First-principles data

Crystal & Case & Theory & Remark & A(¹⁹⁷Au) principal value (smallest in magnitude) [MHz] & Middle-magnitude ¹⁹⁷Au hyperfine A-tensor eigenvalue [MHz] & A(¹⁹⁷Au) principal value (largest in magnitude) [MHz] & Core contribution to the ¹⁹⁷Au Fermi-contact term (A$_{1c}$) [MHz] \\
\hline
diamond cubic silicon & In$_{\mathrm{Si}}$-Au$_{\mathrm{Si}}$ complex, charge -1, spin 1/2, about Cs symmetry, nucleus: Au with 3 Si at 2.35 to 2.39 Å and 1 In at 2.74 Å, part of the defect, 2.38 Å from the atom with the most spin & HSE06 hybrid DFT & transition-metal guests' couplings missed their lab check; the orbital term is left out, and may be large & 1.17 & -51.6 & -61.5 & -4.67 \\